Calculated properties

rev-vdW-DF2 gives the reaction Ni(CH2CHCH)(Cp)* → Ni(Cp)* + CH2CHCH* on Ni(111) a TS Ni···C distance (bond cleavage) of 2.56 Å, an abs(ν_imag) at the TS, rigid slab of 35 1/cm, a net Bader charge of the adsorbate at the transition state of -0.42 e and a ΔZPE‡ (forward) of -0.02 eV.
HSE06 on r2SCAN geometries gives an O atom (bonded to 2 In and 1 Ga; 3.27 Å from the defect) at an O vacancy (charge 0; the missing O was bonded to 3 In and 1 Zn; nearest metals In at 1.7 Å, In at 1.8 Å, In at 2.7 Å, Zn at 2.7 Å and In at 3.6 Å) in amorphous In-Ga-Zn-O (In:Ga:Zn = 5:1:3) (remark: such values missed their lab check; a learned potential made the glass) a ¹⁷O quadrupolar coupling constant C_Q of 3.70 MHz.
r2SCAN-D4//ωB97X-D3(BJ) gives the gas-phase dissociative electron attachment e⁻ + Zr(OMe)2 → Zr(OMe) + OCH3⁻ (remark: not checked against measurements; a ground state's spin is unsure) a 0 K thermochemical threshold energy of 3.49 eV.
HSE06 on r2SCAN+rVV10 geometries predicts that GaN (wurtzite), Mg content 4.17% and Si content 4.17% of cation sites (stress-free, one quasi-random Ga44Mg2Si2N48 cell, uniform polarization reversal through the layered hexagonal structure) has a calculated E_gap (at the transition state) of 2.8 eV.
LDA gives vacancy-compensated Y-doped Pca2₁ HfO₂, Y on 6.25% of cation sites and vacancies on 1.56% of O sites ((001) film at -1% biaxial strain, one quasi-random Hf30Y2O63 cell, single domain, axis 1 the long one and 3 along the polarization as counted from fluorite) (remark: not checked against measurements) a piezoelectric constant e33 of -1.17 C/m², a piezoelectric constant e31 of -0.72 C/m², a piezoelectric constant e32 of -1.33 C/m², a piezoelectric constant e15 of -0.01 C/m² and a piezoelectric constant e24 of 0.75 C/m².
PBE0-D3(BJ)/SMD//B3LYP-D4 gives aqueous-phase Si–Cl bond breaking induced by the HF₂⁻ ion in Si(SiH₃)₃–Cl (model cluster for halogen-etched silicon) (3 further explicit waters, etchant at 1 mol/L, direct path with no adduct) (remark: this method missed its lab check; the change with temperature is unreliable; rough, as its top isn't a saddle) a log10(k_Eyring/s⁻¹) per bond at 80 °C with 1 mol/L etchant of 2.5.
PBE0-D3(BJ)//ωB97X-D3(BJ) gives the gas-phase dissociative electron attachment e⁻ + ZnMeEt → ZnMe⁻ + C2H5 (remark: not checked against measurements) a 0 K thermochemical threshold energy of 1.99 eV.
transition-state theory on HSE06-D3(BJ)//r2SCAN+rVV10 gives the reaction O-H* + O-BCl2* → (O)2BCl* + HCl (later ligand exchange; following O-H* + BCl3 → O-BCl2* + HCl; the grafted B is bonded to one O of the surface) on hydroxylated alpha-Al₂O₃ (0001) surface with 15.3 bridging OH groups per square nanometre (1.37 nm² cell) (remark: r2SCAN+rVV10 missed its lab check on barriers) a log10 of the rate constant in s⁻¹ at 100 °C of 6.6, a log10 of the rate constant in s⁻¹ at 200 °C of 7.9, a log10 of the rate constant in s⁻¹ at 300 °C of 8.7 and a log10 of the rate constant in s⁻¹ at 400 °C of 9.2.
transition-state theory on r2SCAN+rVV10 gives the reaction Si-H* + BCl3 → Si-BCl2* + HCl on hydrogen-terminated silicon (110) surface with one H atom on each topmost Si (1.25 nm² cell, gas at 10 Pa) (remark: this method missed its lab check on sticking probabilities; with estimated vibrations) a log10 of the net rate per site in s⁻¹ at 150 °C, ignoring competing reactions of -19.8, a log10 of the net rate per site in s⁻¹ at 250 °C, ignoring competing reactions of -16.0, a log10 of the net rate per site in s⁻¹ at 350 °C, ignoring competing reactions of -13.3 and a log10 of the net rate per site in s⁻¹ at 450 °C, ignoring competing reactions of -11.4.
PBEsol gives adsorbed atomic H on the (100) surface of Cu in Fm-3m (unreconstructed, with the step along [011], on the vicinal (9 -1 1) surface with terraces 11.4 Å wide, one H per 7.6 Å of step, with H in the terrace's middle, bonded to 1 Cu of the terrace) (remark: not checked against measurements; on a coarse k-mesh; may be a saddle) an energy above the most favorable binding site at the terrace center of 0.70 eV.
r²SCAN predicts that Co interstitial in a-GeSe₂ (charge +1, Fermi level at mid-gap, mean over cells' lowest sites) (remark: not checked against measurements; a learned potential made the glass; the guest binds to a flaw of the glass in some cells; the glass settled further in some cells) has a formation energy with μ_Co = E(bulk Co) of 0.27 eV and a solution energy referenced to the isolated Co atom of -4.36 eV.
r2SCAN+rVV10 predicts that a surface Ir atom (bonded to 9 Ir, and to Cl and Al of the adsorbate; 0.1 Å above the adsorbate-free surface's top heavy atom) beside the adsorbed product of the step AlCl3 → AlCl2* + Cl* on clean Ir(111) surface (coverage 0.98 per nm²) (remark: the product may have lower forms) has a min. Ir-Ir bond distance of 2.71 Å, a maximum Ir–Ir bond length of 2.79 Å, an interatomic distance of the Ir-Cl bond (substrate to adsorbate) of 2.49 Å and an interatomic distance of the Ir-Al bond (substrate to adsorbate) of 2.98 Å.
r2SCAN+rVV10 with PBEsol's Born charges and ε∞ predicts that a perovskite cell of 8 SrTiO₃ units with 4 of its strontium atoms replaced by calcium (one quasi-random cell, (001) film at +3% biaxial strain, space group Pm, pseudocubic axes a ≤ b, single domain at 0 K and fixed strain) (remark: this method missed its lab check; the perovskite cell's tilts and polarity may come from its cation order; for one orientation of the dopants; the cell is polar, so this may be a frozen ferroelectric's response; omits the quantum motion that keeps real SrTiO3 non-polar) has an out-of-plane dielectric constant between fields of ±1 MV/cm of 46.8, a change in out-of-plane polarization from 0 to 1 MV/cm of 4.06 μC/cm² and an out-of-plane Wst at 1 MV/cm of 2.02 J/cm³.
r2SCAN+rVV10 predicts that a surface Si atom (bonded to 3 N, and to C of the adsorbate; 0.9 Å below the adsorbate-free surface's top heavy atom) beside reacted C2H4 (inserted into a surface Si-N bond) on amorphous Si₃N₄ with NH₂ and NH surface densities of 4.3 and 4.3 nm⁻², respectively (coverage 0.86 per nm²) (remark: one small patch, and a learned potential made the glass; the surface is metastable, as it has a lower form; other products may be lower) has a shortest Si–N bond length of 1.75 Å, a maximum bond distance r_max(Si–N) of 1.77 Å and an interatomic distance of the Si-C bond (substrate to adsorbate) of 1.85 Å.
B2GP-PLYP-D3(BJ)//ωB97X-D3(BJ) predicts that the gas-phase ion-pair formation e⁻ + SiCl3(NMe2) → SiCl2(NMe2)⁺ + Cl⁻ + e⁻ (remark: not checked against measurements) has a 0 K thermochemical threshold energy of 7.74 eV.
r2SCAN-D4//ωB97X-D3(BJ) gives the gas-phase reaction SiCl(CH3)3 + C6H5OH → Si(CH3)3(OC6H5) + HCl (second reactant: a molecular model of a phenolic hydroxyl; surface modeled: an oxidised carbon mask, or a resist) (remark: not checked against measurements) a reaction enthalpy ΔHr (298 K) of 9.0 kJ/mol.